DFT results

Compound, Symmetry, Case, Method, Remark, Result, expt.
wurtzite ZnSe, "P6_3mc, hexagonal", "neutral Se vacancy (V_{Se}), 36-atom cell, Se-rich", rSCAN, doubtful: it includes the strain energy of another functional's geometry, ΔEf 3.8 eV, -
Ta2ScYO8, "P2, monoclinic", -, PBEsol, doubtful, hole effective mass mh* harmonically averaged over directions 2.752 m_0, -
NiPO3, "C2/m, monoclinic", "neutral H interstitial (H_{i}), 30-atom cell, from the pure elements", LDA, not the ground state; doubtful: it includes the strain energy of another functional's geometry, ΔEf -1.7 eV, -
Cu6Sr2P5, "I4/mmm, tetragonal", -, r2SCAN+D4+SOC, -, DOS within ~0.4 eV of EF 0.203 states/eV per atom, -
Ti2V2CN, C2/m, -, r2SCAN, -, DOS within ~0.4 eV of EF 0.581 states/eV per atom, -
Al8P3As2Sb3, "Pm, monoclinic", -, PBEsol, -, formation energy -0.3 eV per atom, -
ordered Ga0.5Al0.5N, "P4/mmm, tetragonal", "neutral N vacancy (V_{N}) (next to 4 Al and 2 Ga), under +0.8% of biaxial strain in the (001) plane, 32-atom cell", PBEsol, -, mean radial displacement of the defect's first coordination shell (positive outward) 0.026 Å; largest atomic shift in the host crystal 0.131 Å, -
K3Cl2Br, P-6m2, "neutral K vacancy (next to 6 Cl), 24-atom cell, from the pure elements", MACE-MPA-0 (machine-learned potential), -, ΔEf 3.8 eV, -
Ti2N2O, "Cc, monoclinic", -, PBE, -, bulk modulus B 211 GPa, -
Hf3S4Se2, -, "neutral S vacancy (V_{S}) (site 2 of 2) in a sheet, 27-atom cell", PBE, "doubtful: the k-mesh, or the interpolation on it, may be too coarse", workfunction 4.9 eV, -
InCuF4, "C2/m, monoclinic", "Ti-on-In substitution (Ti_{In}), 1 in 5", MACE-MPA-0 (machine-learned potential), -, substitutional energy -3.3 eV, -
InSc2YN4, "I4/mmm, tetragonal", "Pb-on-Sc substitution (Pb_{Sc}), 1 in 8", r2SCAN, "doubtful: the moment doesn't fit the electron count, so bands are partly filled on this k-mesh", total spin moment per cell 0.863 Bohr magnetons; highest spin moment of any atom 0.134 Bohr magnetons, -
VTiGe2(100) surface, "Imm2, orthorhombic", 4.8 Å film, PBEsol, -, workfunction 3.9 eV, -
WNbS4, "Cm, monoclinic", "nanosheet, 1 layer", PBE+D3(BJ), -, mean nearest-neighbour (NN) spacing 2.422 Å; thickness between the outermost atoms 3.154 Å; unit-cell edge length a 3.245 Å; cell length b 5.628 Å, -
MoSeTe, "P-6m2, hexagonal", "P-on-Te substitution (P_{Te}), 1 in 8", rev-vdW-DF2, -, unit-cell edge length a 3.380 Å; c 13.49 Å; mean distance between the dopant and its 3 nearest neighbours 2.431 Å; relative change in mean atomic volume -2.353 %, -
MgZn2O3, Imm2, "(010) surface, 4.9 Å film", rigid-ion Morse (force field), -, surface energy per unit area 1.3 J m⁻², -
CuAl(100) surface, "C2/m, monoclinic", 11.3 Å film, r2SCAN+D3(BJ), doubtful: it includes the strain energy of another functional's geometry, surface energy per unit area 1.8 J m⁻², -
WNbS3Te, P3m1, -, vdW-DF, doubtful, DOS within ~0.4 eV of EF 0.482 states/eV per atom, -
TaCs3O8, "I-42m, tetragonal", "N-on-O substitution (N_{O}) (site 1 of 2), 1 in 16", r2SCAN, -, calculated largest gap near EF 2.226 eV; calculated energy of the lowest unoccupied state relative to the highest occupied state 2.226 eV, -
ZnCu, "P4/mmm, tetragonal", -, WC, -, DOS within ~0.4 eV of EF 0.253 states/eV per atom, -
MoN, "P6_3/mmc, hexagonal", -, r2SCAN+D3(BJ)-ATM, -, DOS within ~0.2 eV of EF 0.359 states/eV per atom, -
LuYLa2O6(010) surface, "Cm, monoclinic", 7.6 Å film, PBE, -, electron affinity χ 1.4 eV, -
SiO2(110) surface, "C222_1, orthorhombic", 12.9 Å film, HSE06@PBE, -, ionization energy 8.1 eV, SiO2 (amorphous): ionisation energy 9.4 eV
NbZrCN, "P4/mmm, tetragonal", "neutral N vacancy (V_{N}), 32-atom cell, from the pure elements", r2SCAN, -, ΔEf 3.3 eV, -